Simulation summary

With r2SCAN+rVV10, we obtain for TlF (P4/nmm) (remark: without LO-TO splitting) an ω_max(Γ) of 229 cm^-1.
Calculations on Zr₃Si (P4₂/n) (at 300 K) with r2SCAN yield a cubic anharmonic force as a percentage of the harmonic force at classical thermal displacements of 14, a percent of heat-carrying phonon scattering due to four-phonon processes of 6 and a percent of lattice heat conduction due to interband phonon tunneling of 4.
With r2SCAN, we obtain for Sc₂P₃N₇ (P4̄2₁m) an αe of 1.69, an electron polaron stabilization energy of 141 meV, an electron polaron mass of 1.7 mₑ, a Fröhlich α (holes) of 2.17, a stabilisation energy of the hole polaron of 181 meV and an effective mass of the hole polaron of 3.1 mₑ.
With r2SCAN+U, we obtain for ScGa₂MoO₆ (C2/c) (at 600 K) an upper cut-off frequency enclosing 50% of the integrated spectral thermal conductivity κ(ω) of 68 cm^-1 and an upper cut-off frequency enclosing 90% of the integrated spectral thermal conductivity κ(ω) of 174 cm^-1.